PBE0-D3(BJ)//ωB97X-D3(BJ) (ωB97X-V for some structures) predicts that the gas-phase proton-transfer reaction W(CH3O)Cl5 + CH3OH → W(CH3O)2Cl4 + HCl (remark: the same calculation in ωB97M-V missed its lab check on activation energies; part of the path wasn't followed, so the barrier may be higher) has a singlet TS enthalpy relative to isolated reactants (T = 298 K) of 60.3 kJ/mol.
PW6B95-D3(BJ)//ωB97X-D3(BJ) gives the protonolysis of SiH2(N(CH3)2)(NH2) by NH3 in the gas phase, yielding SiH(N(CH3)2)(NH2)2 and H2 (remark: the same calculation in ωB97M-V missed its lab check on activation energies) a singlet TS enthalpy relative to isolated reactants (T = 298 K) of 128.2 kJ/mol.
ωB97M-V//ωB97X-D3(BJ) predicts that the ligand redistribution VCl4(g) + SiH2I2(g) → VCl3I(g) + SiH2ClI(g) (remark: not checked against measurements) has a ΔH‡(298 K) relative to separated reactants on the doublet surface of 96.3 kJ/mol.
ωB97M-V//ωB97X-D3(BJ) predicts that the gas-phase ligand exchange WH2Cp2 + BCl3 → WHCp2Cl + BHCl2 (remark: not checked against measurements) has a singlet TS enthalpy relative to isolated reactants (T = 298 K) of 46.4 kJ/mol.